DFT results

the O + Pt system (two neutral atoms in free space) (collision: head-on, energy: CM frame, electronic state: lowest found) was studied in scalar-relativistic PBE0 (remark: not checked against measurements; lacks spin-orbit coupling, which matters here), where its distance of closest approach r0 at E = 1 eV equals 1.375 Å, its distance of closest approach r0 at E = 3 eV equals 1.333 Å, its distance of closest approach r0 at E = 10 eV equals 1.236 Å, its distance of closest approach r0 at E = 30 eV equals 1.091 Å and its distance of closest approach r0 at E = 100 eV equals 0.884 Å.
Within r²SCAN with HSE06 band edges + a hydrogenic model with r²SCAN's band mass, silicon incorporated on the zinc sublattice in ZnO (zinc(II) oxide) (remark: the host's gap may be too narrow) is found to have an ε(+1/+2) − Ev of 2.41 eV, an Ec − ε(+1/+2) of 0.13 eV, an ε(0/+1) − Ev of 2.51 eV and an Ec − ε(0/+1) of 0.03 eV.
Within detailed balance with unit sticking on optB88-vdW//rev-vdW-DF2, CO* on the N-terminated ε-TaN(10-11) surface (remark: the same calculation in rev-vdW-DF2 missed its lab check on binding energies) is found to have a log10 of the rate constant for desorption in s⁻¹ at 200 °C of -3.2, a log10 of the rate constant for desorption in s⁻¹ at 300 °C of 0.3 and a log10 of the rate constant for desorption in s⁻¹ at 400 °C of 2.7.
the reaction TiCpCl3* → Ti(cyclo[CCHCHCHCH])Cl3* + H* on Si-terminated C54-TiSi2(111) precovered with 8.8 Cl per nm² (cell cross-section 1.36 nm^2) was studied in harmonic transition-state theory on RPBE//rev-vdW-DF2 (remark: the surface itself rearranges; the layer rearranges into a lower form than its reference; the barrier may be too high, as the path starts above the reactants' lowest state; counts from the reactant's rearranged layer; the top may be too high, as its layer is in a higher form than the reactant's; the search may have missed a lower arrangement of the layer; may include a further rebuilding of the surface; may be too fast, as any rise to the separated fragments isn't counted; the reactant is unbound in this method, so this means little), where its 200 °C forward rate constant, log10(k/s⁻¹) equals -24.0, its 300 °C forward rate constant, log10(k/s⁻¹) equals -17.6 and its 400 °C forward rate constant, log10(k/s⁻¹) equals -13.2.
Cu on B's site in cubic BAs [F-43m] (charge -2, no free-carrier scattering, 1e20 defects/cm³) was studied in HSE06 (partly with r²SCAN force constants) + T-matrix and Boltzmann transport (remark: the same calculation in r2SCAN missed its lab check on dopants that give free carriers), where its phonon thermal conductivity at 300 K with the defect's mass mismatch but unchanged force constants equals 294 W/(m·K) and its phonon thermal conductivity at 300 K with defect-induced force-constant changes but no mass difference equals 193 W/(m·K).
Within transition-state theory on optB88-vdW//r²SCAN+rVV10, the reaction O-H* + SiMe2(NMe2)2 → O-SiMe2(NMe2)* + HNMe2 (with further changes of bonds; SiMe2(NMe2)2 = bis(dimethylamino)dimethylsilane) on native oxide of tungsten, modeled as amorphous WO3 with 4.1 OH per nm² (surface cell area 1.46 nm², p = 10 Pa) (remark: r2SCAN+rVV10 missed its lab check on sticking probabilities; a lower path may exist; one patch of a glass that a learned potential made; other bonds change too; the saddle may be that of another motion) is found to have a lg(k_rev/s⁻¹), T = 250 °C of 2.6 and a log10 γ (γ = reaction probability per collision) at 250 °C of 0.0.
Within rev-vdW-DF2, I atom adsorbed on the Al-terminated Al3Ta(110) surface is found to have a minimum adsorbate–surface I–Al distance of 2.81 Å.
Within r2SCAN meta-GGA, Ca-Ti co-doped wurtzite AlN with 8.33% Ca and 8.33% Ti on the cation sites ((0001) epitaxial film, -1% biaxial strain, alloy modeled by one Al40Ca4Ti4N48 SQS) (remark: not checked against measurements) is found to have a vL along c at constant D of 10.12 km s⁻¹.